First-principles data

- polar orthorhombic (Pca21) ZrO2 with Zn on 6.25% of the cation sites and Mo on 6.25% of the cation sites, zero pressure, single Zr28Zn2Mo2O64 SQS realization, uniform (no nucleation or domain walls) switching via Pbcm with through-plane O displacement past the cations: r²SCAN+rVV10 mean travel of the anions relative to the cations 0.724 Å, effective charge of an anion over its travel -1.99 e
- polar orthorhombic (Pca21) Hf0.5Zr0.5O2 with La on 3.12% of the cation sites and P on 3.12% of the cation sites, zero stress, single Hf15Zr15LaPO64 SQS, homogeneous polarization switching via the tetragonal phase: r²SCAN+rVV10 mean travel of the anions relative to the cations 0.453 Å, effective charge of an anion over its travel -1.94 e
- polar orthorhombic (Pca21) HfO2 with Be on 3.12% of the cation sites and compensating vacancies on 1.56% of the O sites, film orientation (001), biaxial strain -2%, one Hf31BeO63 SQS, switching path: uniform, via Pbcm, oxygen through the cation planes: r²SCAN+rVV10 mean travel of the anions relative to the cations 0.721 Å, effective charge of an anion over its travel -1.98 e
- Zn and Ti co-doped wurtzite AlN (8.33% and 8.33% of cation sites, respectively), (0001) layer under equibiaxial strain of +3%, one Al40Zn4Ti4N48 special quasi-random cell, domain-wall-free polarity inversion through the h-BN-like layered structure: r²SCAN+rVV10 mean travel of the anions relative to the cations 1.028 Å, effective charge of an anion over its travel -3.08 e
- polar orthorhombic (Pca21) HfO2 with Al on 12.5% of the cation sites and W on 6.25% of the cation sites, no applied stress, Hf26Al4W2O64 quasirandom supercell (one configuration), homogeneous reversal via polar-spacer layer interchange: r²SCAN+rVV10 mean travel of the anions relative to the cations 0.367 Å, effective charge of an anion over its travel -1.93 e
- polar orthorhombic (Pca21) ZrO2 with Ga on 6.25% of the cation sites and compensating vacancies on 1.56% of the O sites, biaxially strained (-3%) (001) film, single Zr30Ga2O63 SQS, coherent polarization reversal by exchange of the polar and nonpolar spacer layers: r²SCAN+rVV10 mean travel of the anions relative to the cations 0.519 Å, effective charge of an anion over its travel -2.08 e
- Hf0.5Zr0.5O2 in space group Pca2₁ (No. 29), (011) layer under equibiaxial strain of -2%, one Hf16Zr16O64 special quasi-random cell, domain-wall-free polarization reversal through the tetragonal phase: r²SCAN+rVV10 mean travel of the anions relative to the cations 0.597 Å, effective charge of an anion over its travel -1.98 e
- polar orthorhombic (Pca21) ZrO2 with Sc on 6.25% of the cation sites and W on 3.12% of the cation sites, zero stress, single Zr29Sc2WO64 SQS, homogeneous polarization switching via the tetragonal phase: r²SCAN+rVV10 mean travel of the anions relative to the cations 0.570 Å, effective charge of an anion over its travel -1.97 e
- Zn and W co-doped wurtzite AlN (12.5% and 4.17% of cation sites, respectively), cell relaxed to zero stress, single Al40Zn6W2N48 SQS, all units switched together via the layered hexagonal phase: r²SCAN+rVV10 mean travel of the anions relative to the cations 1.176 Å, effective charge of an anion over its travel -2.98 e
- polar orthorhombic (Pca21) ZrO2 with Ba on 6.25% of the cation sites and Ta on 12.5% of the cation sites, stress-free, one quasi-random Zr26Ta4Ba2O64 cell, uniform polarization reversal with the polar and spacer layers swapping roles: r²SCAN+rVV10 mean travel of the anions relative to the cations 0.539 Å, effective charge of an anion over its travel -1.94 e
- La- and Cl-doped o-ZrO2 (Pca2₁), La on 6.25% of cation sites and Cl on 3.12% of anion sites, zero stress, single Zr30La2O62Cl2 SQS, homogeneous polarization switching via the tetragonal phase: r²SCAN+rVV10 mean travel of the anions relative to the cations 0.600 Å, effective charge of an anion over its travel -1.87 e
- polar orthorhombic (Pca21) Hf0.5Zr0.5O2 with Ba on 3.12% of the cation sites and compensating vacancies on 1.56% of the O sites, film orientation (111), biaxial strain +1%, one Zr16Hf15BaO63 SQS, switching path: uniform, via Pbcm, oxygen through the cation planes: r²SCAN+rVV10 mean travel of the anions relative to the cations 0.697 Å, effective charge of an anion over its travel -2.04 e